Simulation summary

[HSE] CdZn3Te4 in #1: computed largest energy gap near the Fermi level = 1.917 eV, computed highest occupied to lowest unoccupied eigenvalue gap = 1.917 eV
[GGA-PBEsol] LaY3S6(010) surface in #11, t_film = 4.0 Å: computed Eg (direct) = 2.561 eV
[r²SCAN] V5Se2S2 in C2/m, (001) surface, 19.3 Å film: electronic DOS in a window of about ±0.2 eV centered on the Fermi energy = 0.779 states/eV per atom
[r²SCAN] Ti5GaSb2 in #140, Ga_Ti⁰ defect (6-fold site), supercell of 32 atoms: electronic DOS in a window of about ±0.4 eV centered on the Fermi energy = 0.786 states/eV per atom
[GGA-PBEsol] Ti2NbSi2 in #127, Sc_Ti defect, substituted fraction x = 1/12: substitutional energy = 0.44 eV
[MACE-MPA-0 (machine-learned potential)] Zr2Ti3Si4 in #14: cell volume per atom = 16.4 A^3/atom
[HSE] Ti4Rh2Pt2CuAg3Al4 in #121: formation enthalpy = -0.65 eV atom⁻¹
[HISS] YGaI4 in #12: computed Eg (direct) = 2.123 eV, hole effective mass (harmonic mean over directions) = 0.502 m_0
[r2SCAN+SOC] Y2PdAu3Ga4 in #115, V_Au⁰ defect (5-fold site), supercell of 30 atoms: electronic DOS in a window of about ±0.4 eV centered on the Fermi energy = 0.460 states/eV per atom
[r²SCAN] YRh2Sn in #123, V_Sn⁰ defect, 32-site supercell, all Δμ = 0 relative to the elemental phases: defect formation enthalpy ΔHf = 1.40 eV
[r²SCAN] Ba3In2AsP3 in Cm: computed bandgap energy = 0.32 eV
[r2SCAN+rVV10] MgMn2SnO6 in #146: computed largest energy gap near the Fermi level = 0.896 eV, computed highest occupied to lowest unoccupied eigenvalue gap = 0.411 eV